Calculated properties

Q: What does DFT-r2SCAN give for the (001) surface of Li3BN2 [P21/c]?
A: The surface formation energy is 0.65 J m⁻².

Task: estimate the DFT-r2SCAN result for a (210) slab of K4SrU3O12 [Im-3m, no. 229] (remark: perhaps lowered by a distortion).
Answer: surface formation energy 0.83 J m⁻²

Q: What does DFT-r2SCAN give for a (01-18) slab of Fe2Co2Al [R-3m, no. 166]?
A: The surface formation energy is 2.60 J m⁻².

Q: What does DFT-r2SCAN give for a (0001) slab of LuBi(BO3)2 [R-3, no. 148]?
A: The surface formation energy is 0.74 J m⁻².

Task: estimate the DFT-r2SCAN result for a (301) slab of Ba11Sr4CdO16 [I4/mmm, no. 139].
Answer: surface formation energy 0.53 J m⁻²

Task: estimate the DFT-r2SCAN result for a (101) slab of Cu2MgSnTe4 [I-42m, no. 121].
Answer: surface formation energy 0.40 J m⁻²

Task: estimate the DFT-r2SCAN result for a (11-20) slab of AgMo6Se8 [R-3, no. 148].
Answer: surface formation energy 0.41 J m⁻²

Task: estimate the DFT-r2SCAN result for a (21-31) slab of Ce3Rh4 [R-3, no. 148].
Answer: surface formation energy 1.24 J m⁻²

Q: What does DFT-r2SCAN give for the (010) surface of LiFe6Ga6 [Immm]?
A: The surface formation energy is 1.63 J m⁻².

Task: estimate the r2SCAN+rVV10 result for a (001) slab of MgSnBi2 [I-42d, no. 122].
Answer: surface formation energy 0.61 J m⁻²

Q: What does r2SCAN+U give for a (10-12) slab of Mg2VO3 [P-3m1, no. 164]?
A: The surface formation energy is 1.19 J m⁻².

Q: What does DFT-r2SCAN give for a (001) slab of Lu17MnAl6O36 [P1, no. 1]?
A: The surface formation energy is 1.58 J m⁻².

Q: What does r2SCAN+rVV10 give for a (11-20) slab of SrGaSiH [P3m1, no. 156]?
A: The surface formation energy is 1.04 J m⁻².

Task: estimate the r2SCAN+rVV10 result for a (011) slab of Sc3InS [Pnma, no. 62].
Answer: surface formation energy 1.49 J m⁻²

Task: estimate the DFT-r2SCAN result for a (11-23) slab of Mg2Ni3Si Laves phase (nonmagnetic calculation).
Answer: surface formation energy 1.87 J m⁻²

Q: What does DFT-r2SCAN give for the (100) surface of LiBi3Si2O9 [P21/c]?
A: The surface formation energy is 0.48 J m⁻².

Task: estimate the DFT-r2SCAN result for a (010) slab of V5GaC2 [Immm, no. 71].
Answer: surface formation energy 2.79 J m⁻²

Task: estimate the DFT-r2SCAN result for a (021) slab of La16MnO16Se3S8 [Fmm2, no. 42] (remark: perhaps lowered by a distortion).
Answer: surface formation energy 0.74 J m⁻²

Task: estimate the DFT-r2SCAN result for a (11-20) slab of Zr27AsTe26 [P-6m2, no. 187].
Answer: surface formation energy 1.10 J m⁻²

Task: estimate the DFT-r2SCAN result for a (0001) slab of Hf2ZnAl3 [R-3m, no. 166].
Answer: surface formation energy 1.95 J m⁻²

Task: estimate the DFT-r2SCAN result for a (101) slab of KMoN2 [I-42d, no. 122] (remark: perhaps lowered by a distortion).
Answer: surface formation energy 0.53 J m⁻²

Task: estimate the DFT-r2SCAN result for a (10-11) slab of Hf5Ir3 [P6_122, no. 178].
Answer: surface formation energy 2.15 J m⁻²

Task: estimate the DFT-r2SCAN result for a (012) slab of KSCN [Pbcm, no. 57].
Answer: surface formation energy 0.17 J m⁻²

Task: estimate the DFT-r2SCAN result for a (10-11) slab of Tl2WO4 [P-3m1, no. 164] (remark: perhaps lowered by a distortion).
Answer: surface formation energy 0.13 J m⁻²